First-principles data

Formula	Symmetry	Case	measured	Theory	Remark	Result
tetragonal La₄ZnCdAs₈	#121	-	-	vdW-DF	-	theoretical E_gap 0.0 eV
orthorhombic PdAu₅In₂	#55	neutral vacant Au site (Va_Au) (site 2 of 3), cell size N_atoms = 32	-	r2SCAN	-	density of states within about 0.4 eV of the Fermi energy 0.338 states/eV per atom
orthorhombic CaAu₂GeS₄	#23	-	-	PBEsol	-	electron effective mass 0.30 mₑ
cubic NiCd₃ (111)	#221	7.1 Å slab	-	PBEsol	-	electron work function 4.5 eV
monoclinic MnFe₃Co (010)	#8	5.9 Å slab	-	MACE-MPA-0 (machine-learned potential)	-	surface formation energy 2.4 J/m2
CsK2Cl3	Immm	-	-	r2SCAN	doubtful	hole conductivity effective mass (directional harmonic mean) 1.540 mₑ
chalcopyrite zinc tin phosphide	#122	substitutional Y on the Sn site (Y_Sn), 1 out of 8	-	r2SCAN	doubtful: it includes the strain energy of another functional's geometry	substitution energy E_sub -0.8 eV
IrCu2	P-3m1	(0001) surface, 6.3 Å film	-	r2SCAN	-	avg. NN distance rNN 2.629 Å; distance between the top and bottom atomic planes of the slab 4.284 Å; shortest interatomic distance d_min 2.629 Å
tetragonal MnAu₁₂Ag₃	#123	-	-	PBEsol	doubtful	density of states within about 0.4 eV of the Fermi energy 0.346 states/eV per atom
MgCd2ZnS4	R3m	(11-20) surface, 6.0 Å film	-	HSE06	-	theoretical E_gap 3.2 eV
MgAu7Al2	I4/mmm	(110) surface, 8.5 Å film	-	r²SCAN+SOC	-	density of states within about 0.2 eV of the Fermi energy 0.283 states/eV per atom
trigonal Nb₂MoSe₂Te₄	#156	substitutional P on the Se site (P_Se) (site 1 of 2), 1 out of 8	-	r2SCAN	doubtful: it includes the strain energy of another functional's geometry	substitution energy E_sub 1.1 eV
tetragonal ZnGaAlS₄	#82	-	-	r2SCAN	-	theoretical largest spacing between adjacent energy levels near the Fermi level 3.498 eV; theoretical energy of the lowest unoccupied state relative to the highest occupied state 3.498 eV
cubic Ti₆Ga₂O (111)	#225	9.3 Å slab	-	SG4	-	theoretical E_gap 0.0 eV
Mg2SSe	I-42d	(110) surface, 10.2 Å film	-	GAM	-	VBM depth below vacuum 5.9 eV
tetragonal Sr₄CaO₅ (110)	#87	22.6 Å slab	-	r2SCAN	-	VBM depth below vacuum 3.5 eV
hexagonal Pt₃Pd	#194	-	-	r²SCAN+D3(BJ)-ATM	-	V/N 15 Å³ per atom
monoclinic PtSeTe	#11	-	-	OFR2	doubtful: it includes the strain energy of another functional's geometry	E_f -0.4 eV per atom
tetragonal Sc₅SiS₄ (110)	#87	17.5 Å slab	-	HSE12s	-	electron work function 2.5 eV
1T-niobium disulphide	-	substitutional Au on the Nb site (Au_Nb), 1 out of 9	-	GFN1-xTB (tight binding)	doubtful: it relaxed to a cell whose proportions differ from the given one's by over 8%	density of states within about 0.4 eV of the Fermi energy 0.900 states/eV per atom
cubic NaSr₄Ta₃O₁₂	#229	-	-	r2SCAN	-	E_f -3.1 eV per atom
hexagonal SrPt₄B	#191	neutral vacant Pt site (Va_Pt) (13-fold site), cell size N_atoms = 36	-	r2SCAN	-	maximum atomic displacement in the host lattice 0.175 Å
SrCa2Zn2Si2	R-3m	neutral Ca interstitial, 28-atom cell	-	r²SCAN-L	-	density of states within about 0.4 eV of the Fermi energy 0.427 states/eV per atom
lonsdaleite (C)	P63/mmc	-	C (diamond, Fd-3m): hole mass = 0.75 m_e (300 K, density-of-states)	LDA	-	hole conductivity effective mass (directional harmonic mean) 0.460 mₑ